Ag1 Al2 Cu4 Ni1(11-20) surface (space group R3m, No. 160), film 10.3 angstroms in thickness | r²SCAN+rVV10 | work function 4.83 eV
Mo1 Nb2 Ti1(110) surface (space group F-43m, No. 216), film 9.1 angstroms in thickness | HSE06 hybrid DFT | work function 4.56 eV
O3-sodium titanium disulfide(11-20) surface (space group R-3m, No. 166), film 13.9 angstroms in thickness | HSE06 hybrid DFT | work function 3.63 eV
H2 Hf2 Pd1(101) surface (space group I4/mmm, No. 139), film 9.2 angstroms in thickness | r2SCAN meta-GGA | work function 3.66 eV
Nb1 Sn1(001) surface (space group Cmcm, No. 63), film 11.1 angstroms in thickness | r2SCAN meta-GGA | work function 3.68 eV
Ni1 P1 Ta1(100) surface (space group Pnma, No. 62), film 12.1 angstroms in thickness | r2SCAN meta-GGA | work function 4.99 eV
Ir2 Ni1(010) surface (space group Immm, No. 71), film 12.9 angstroms in thickness | optB88-vdW | work function 5.39 eV
F2 O2 Rb1(010) surface (space group C2/m, No. 12), film 6.6 angstroms in thickness | HSE06 hybrid DFT (remark: doubtful: the cells may differ in a second way, such as a distortion that only some of them made, so their differences needn't come from the stated change) | work function 6.58 eV
Pt2Au (space group I4/mmm), (100) surface, 5.6 Å film | HSE06 hybrid DFT | work function 5.44 eV
Ni1 Ru1 Si1, (001) surface slab, roughly 10 angstroms thick, using the ordered phase's crystallographic axes, outermost nickel atoms replaced by cobalt | r2SCAN meta-GGA (remark: doubtful) | work function 4.50 eV
Cr1 Cu2 S4, neutral copper vacancy (V_Cu) in a sheet, simulation box of 28 atoms | DFT (PBEsol) | work function 5.44 eV
Cl6 Rb1 W1(11-20) surface (space group R-3m, No. 166), film 4.7 angstroms in thickness | HSE06 hybrid DFT | work function 5.33 eV
iridium, (0001) surface slab, thickness ~13 Å, Pd replacing the outermost Ir atoms | DFT (PBEsol) | work function 5.11 eV
Mg2 N2 Zn1(100) surface (space group I4/mmm, No. 139), film 9.4 angstroms in thickness | DFT-LDA | work function 3.79 eV
Y3Bi2S (space group P-3m1), (11-20) surface, 8.4 Å film | r²SCAN+SOC (remark: doubtful) | work function 3.52 eV
Ag1 Sr2(001) surface (space group C2/m, No. 12), film 22.5 angstroms in thickness | DFT (PBEsol) | work function 2.58 eV
Hf1 Ir2 Mg1(110) surface (space group Fm-3m, No. 225), film 11.2 angstroms in thickness | optB88-vdW | work function 4.61 eV
Hf1 Se8 Sn2 Zr1, two-dimensional (2D) nanosheet | rSCAN | work function 6.23 eV
Ag2 S6 Te1 V3(10-10) surface (space group P-62m, No. 189), film 9.4 angstroms in thickness | DFT-LDA | work function 4.90 eV
Al5 Ni3 Pt2(101) surface (space group P4/mmm, No. 123), film 8.7 angstroms in thickness | r²SCAN+rVV10 | work function 4.32 eV
NbSn2S4Se2 (space group C2/m), sheet, 1 layer | HISS (remark: doubtful) | work function 5.75 eV
LaRhNiSnSb (space group P4/nmm), (100) surface, 4.4 Å film | r²SCAN+rVV10 | work function 4.00 eV
Mo3 W4(001) surface (space group C2/m, No. 12), film 10.4 angstroms in thickness | BEEF-vdW | work function 4.32 eV
Ba1 Ir4 Si4(001) surface (space group I4/m, No. 87), film 6.1 angstroms in thickness | HSE06 hybrid DFT | work function 4.41 eV
WC-type hafnium monosulfide(11-20) surface, film 11.7 angstroms in thickness | DFT-LDA | work function 3.93 eV
Al1 In2 Sb3(010) surface (space group Cm, No. 8), film 11.5 angstroms in thickness | v2-sregTM | work function 4.38 eV
Nb2 S8 Sn1 Ti1 (space group C2, No. 5), two-dimensional (2D) nanosheet, 1-layer slab | BEEF-vdW | work function 5.80 eV
Fe4 Hf5 Pd1(101) surface (space group P4/mmm, No. 123), film 9.1 angstroms in thickness | r2SCAN meta-GGA | work function 3.93 eV
Au2 Ge2 Mg1 Sr1(11-20) surface (space group P-3m1, No. 164), film 4.4 angstroms in thickness | r2SCAN meta-GGA | work function 4.03 eV
paramontroseite VO2 (space group Pnma), (100) surface, 18.5 Å film | r²SCAN+rVV10 | work function 5.97 eV; vs expt.: VO2 (P21/c): work function 4.81 eV
Ga1 Pd1 Ru1 Zn1(110) surface (space group F-43m, No. 216), film 8.5 angstroms in thickness | r2SCAN meta-GGA | work function 4.70 eV
AGS(010) surface (space group Pmn2_1, No. 31), film 15.8 angstroms in thickness | DFT (PBEsol) | work function 5.09 eV